Calculated properties

| compound | symmetry | case | theory | remark | result |
|---|---|---|---|---|---|
| Ge vacancy near the HfO₂/Ge(001) interface | - | on the Ge side, 1.8 Å from interface 1 (HfO₂ on the top (001) face of Ge), site with 4 Ge nearest neighbors | HSE06 | one site in one model; a metastable level; includes a wider rearrangement of the stack; not converged with the cell's size; this method missed its lab check | Fermi energy relative to the Ge VBM at which charge states 0 and -1 are equally stable 0.05 eV; (0/-1) charge transition level below the CBM of Ge 0.61 eV; Fermi level above the amorphous HfO₂ VBM at which charge states 0 and -1 have equal formation energy 1.92 eV; E_C − E_t (0/-1, a-HfO₂) 3.63 eV; Fermi energy relative to the Ge VBM at which charge states -1 and -2 are equally stable 0.35 eV; (-1/-2) charge transition level below the CBM of Ge 0.32 eV |
| N$_{2}$H$_{4}$(ads) → 2 NH$_{2}$(ads) on Ru(0001) with 11.8 preadsorbed F atoms per nm² | - | A = 1.02 nm² | harmonic transition-state theory on optB88-vdW//rev-vdW-DF2 | the same calculation in rev-vdW-DF2 missed its lab check on clean surfaces' barriers | lg(k_fwd/s⁻¹) at 200 °C -1.5; lg(k_fwd/s⁻¹) at 300 °C 1.2; lg(k_fwd/s⁻¹) at 400 °C 3.1; log10 of the reverse rate constant in s⁻¹ at 300 °C, per site at unit coverages 4.1 |
| reaction Ni(CH2CHCH2)(Cp)* → Ni(cyclo[CCHCHCHCH])(CH2CHCH2)* + H* on Al/Ni-terminated NiAl(110) precovered with 22.4 Ni per nm² | - | 0.94 nm² surface supercell | harmonic transition-state theory on RPBE//rev-vdW-DF2 | the surface itself rearranges; may include the slab's own magnetism; the program warned about an electronic state; an adsorbate's ring lies on the surface, and has nearly left its metal; an adsorbed state may be short-lived; the barrier may be too high, as the path starts above the reactants' lowest state; only an estimate, as no saddle converged; may be too fast, as any rise to the separated fragments isn't counted | lg(k_fwd/s⁻¹) at 200 °C -0.2; lg(k_fwd/s⁻¹) at 300 °C 2.2; lg(k_fwd/s⁻¹) at 400 °C 3.8 |
| wurtzite AlN | P63mc | Hf on Al's site next to Li on Al's site, charge 0, spin 1/2, about C1 symmetry, nucleus: Al with 4 N at 1.87 to 1.89 Å, 1.89 Å from the atom with the most spin, the lower in isotropic coupling's size of 2 such | r²SCAN on HSE06 geometries | the sign means little, as η is near 1 | ²⁷Al quadrupolar coupling constant 2.87 MHz |
| SiH2I2 adsorbed on Si-terminated Mo3Si(110) precovered with 3.7 PF3 per nm² | - | 1.35 nm² cell | rev-vdW-DF2 | the layer rearranges into a higher form than its reference, and a lower one may exist | shortest I–Mo bond length between adsorbate and surface 2.88 Å; shortest bond from adsorbate Si to surface Si 2.43 Å; shortest Si–Mo bond length between adsorbate and surface 2.76 Å; shortest H–Mo bond length between adsorbate and surface 1.81 Å; maximum I–Si bond distance in the adsorbate 2.69 Å; maximum Si–H bond distance in the adsorbate 1.66 Å |
| Ga vacancy near the pseudomorphic Al₀.₂₅Ga₀.₇₅N/GaN(0001) interface | - | d = 4.2 Å from interface 2 into GaN, (000-1) N-face of GaN abutting Al₀.₂₅Ga₀.₇₅N, NN: 4 N | HSE06 | one site in one model | net spin moment of the cell at charge -1 2 Bohr magnetons; shortest N···N separation across the vacancy, charge state -1 3.42 Å; largest local magnetic moment by Hirshfeld analysis, on N, charge state -1 0.74 Bohr magnetons |
| amorphous In-Ga-Zn oxide (In:Ga:Zn = 1:3:2) | - | Zn atom (bonded to 4 O; to 5 O without the defect; 3.35 Å from the defect) at an O vacancy holding two H (charge 0; as two H on metals; the missing O was bonded to 2 Ga and 2 Zn; nearest metals Zn at 1.9 Å, Ga at 2.0 Å, Ga at 2.1 Å, Zn at 2.4 Å and Zn at 3.4 Å) | r2SCAN | not checked against measurements; a learned potential made the glass; with the core hole its sign may differ | Zn 1s binding energy shift in the initial-state approximation, relative to the Zn mean in the pristine film 0.12 eV; defect-induced initial-state shift in the Zn 1s binding energy of the same atom 0.16 eV |
| the aqueous oxidation of the Si-Si bond of SiH(SiH3)F-SiH3 (a cluster model of silicon) by H2O2 with HF | - | 3 further explicit waters, etchant at 1 mol/L, its parts already together, multistep oxidation | ωB97M-V/SMD//B3LYP-D4 | this method missed its lab check | Gibbs free energy barrier at 25 °C (largest rise from the reactants or any preceding minimum) 81.2 kJ/mol; log10 of the reaction rate per bond in 1/s from the Eyring equation at 25 °C with the preassociated etchant complex at 1 M -1.4 |
| (10-10) face of β-Si₃N₄, initially adsorbate-free, following HBr uptake of 4.5 molecules/nm² | - | reaction HBr(g) → HBr(surface, split or whole), surface unit cell of 1.32 nm² | HSE06//r²SCAN+rVV10 | not checked against measurements; a rebuilt layer, which a real surface needn't reach | mean differential reaction energy over the range from zero to this coverage -3.47 eV; coverage-averaged reaction energy, 3.0 nm⁻² → this coverage -2.33 eV |
| amorphous In-Ga-Zn oxide (In:Ga:Zn = 4:1:1) | - | O atom (bonded to 3 In and 1 Zn; 3.76 Å from the defect) at interstitial H (charge -1; as H on metal; nearest metals In at 1.8 Å, In at 3.1 Å, In at 3.4 Å, In at 3.5 Å and In at 3.5 Å) | LAK on r²SCAN geometries | such values missed their lab check; a learned potential made the glass; usually not the lowest form at this charge | ¹⁷O C_Q -2.85 MHz |
| amorphous In-Ga-Zn oxide (In:Ga:Zn = 2:1:2) | - | O atom (bonded to 1 In, 2 Ga and 1 Zn; 2.84 Å from the defect) at interstitial H (charge -1; as H on metal; nearest metals Ga at 1.7 Å, In at 1.8 Å, Zn at 3.0 Å, In at 3.0 Å and Zn at 3.1 Å) | r2SCAN | such values missed their lab check; a learned potential made the glass; usually not the lowest form at this charge; includes a lasting rearrangement of the glass | ¹⁷O C_Q 2.02 MHz; EFG asymmetry parameter η 0.55 |
| orthorhombic Pca2_1 Hf₀.₅Zr₀.₅O₂ with Al and Sc on 3.12% and 3.12% of the cation sites and compensating V_O on 1.56% of the O sites | - | zero stress, single Hf₁₅Zr₁₅AlScO₆₃ SQS, lowest-energy unconstrained switching path found, 32 f.u. reversed | r²SCAN+rVV10 | not checked against measurements | polarization reversal barrier 33.8 meV per formula unit |